Computed values

With GGA-PBEsol, we obtain for CsTaAs2O8 (C2/m) (+1% biaxial strain in the (010) plane, other dimensions held) an energy relative to the unstrained structure of 0.152 meV/atom and a mean in-plane stress (negative in compression) of 0.446 GPa.
Calculations on Li6PO5I (#216) (biaxially strained by +2% in the (001) plane) with r²SCAN yield an energy relative to the unstrained structure of 2.859 meV/atom and a mean in-plane stress (negative in compression) of 2.443 GPa.
With CHGNet 0.3.0 (machine-learned potential), we obtain for PdNi2In (P4/mmm) (+1% biaxial strain in the (001) plane) an energy relative to the unstrained structure of 0.922 meV/atom and a mean in-plane stress (negative in compression) of 0.874 GPa.
Calculations on K2ScInO4 (#187) (biaxially strained by +1% in the (0001) plane) with PET-OMat-S (machine-learned potential) yield an energy relative to the unstrained structure of 2.090 meV/atom and a mean in-plane stress (negative in compression) of 2.262 GPa.
Calculations on BaCr2O5 (#59) (+1.5% uniaxial strain parallel to [001]) with r²SCAN yield an energy relative to the unstrained structure of 0.409 meV/atom and a uniaxial stress (tension positive) of 0.647 GPa.
With GGA-PBEsol, we obtain for Ga5Al2As5Sb2 (#160) (+3% uniaxial strain parallel to [0001]) an energy relative to the unstrained structure of 7.589 meV/atom and a uniaxial stress (tension positive) of 3.366 GPa.
With PET-OMAD-S+D3(BJ) (machine-learned potential), we obtain for Ag2GeSTe2 (#36) (uniaxial strain ∥ [100]: +1.6%, transverse dimensions constant) an energy relative to the unstrained structure of 1.011 meV/atom and a uniaxial stress (tension positive) of 0.728 GPa.
Calculations on V3Ta5 (P4/mmm) (-1% biaxial strain in the (001) plane) with PET-OMat-S (machine-learned potential) yield an energy relative to the unstrained structure of 1.960 meV/atom and a mean in-plane stress (negative in compression) of -1.910 GPa.